* CaAgAl4 [C2/m]: r2SCAN meta-GGA spectral width of the indefinite-permittivity range 0.00 eV, average interband contribution to Im(ε) in the 800–2500 nm range 60